First-principles data

r2SCAN predicts that the Sn-O pair (Sn_Ga–O_i) in monoclinic indium gallium zinc oxide (InGaZnO4) (space group P2/m) (Ga and Zn ordered in rows, charge -1, atom: O with 2 Zn at 1.87 to 1.88 Å, 1 Sn at 1.93 Å and 1 O at 2.44 Å, part of the defect) has a net Bader charge on O in the ground state of -1.25 e. RPBE gives Zn at the Σ3 (111)[1-10] symmetric tilt grain boundary of bcc Mo (1 solute atom per 0.69 nm²) (remark: the same calculation in r2SCAN missed its lab check) a ΔE_seg for the most stable segregation site, bulk Mo substitutional reference (negative = attractive) of -0.46 eV. rev-vdW-DF2 with spin-orbit coupling gives 7L MoS2 (AbA BcB CaC AbA BcB CaC AbA) (stacking sequence read from the bottom up, capital letters denote anions) (remark: not checked against measurements) a layer-resolved CBM weight (layer 4, numbered bottom to top) of 7 %, a layer-resolved CBM weight (layer 5, numbered bottom to top) of 2 %, a layer-resolved CBM weight (layer 6, numbered bottom to top) of 0.00 % and a layer-resolved CBM weight (layer 7, numbered bottom to top) of 0.00 %. HSE06 predicts that an Al vacancy defect (Vac_Al) in theta-aluminum(III) oxide (charge +2, spin 3/2, on the Al site with 4 O at a mean 1.77 Å, about C1 symmetry, nucleus: O with 1 O at 1.32 Å and 1 Al at 2.16 Å, 6.36 Å from the atom with the most spin) (remark: a lower, rearranged state exists; the state is in doubt; the ground state is unsure) has a l = 1 component of the spin population in the atom's PAW sphere of 0.530 electrons.